Calculated properties

AM05 run on tetragonal Ge2HfSc2 (1 0 0) surface (space group #127), slab thickness = 14.2 Å finished: theoretical VBM–CBM gap = 0.00 eV
TM run on tetragonal Ni2PdTi2 (space group #127) finished: theoretical VBM–CBM gap = 0.00 eV